Calculated properties

CrCoGe (space group P63/mmc) by PBE => magnetic moment 0.00 Bohr magnetons per atom
CrZr4Si3 (space group No. 140) by PBE => magnetic moment 0.00 Bohr magnetons per atom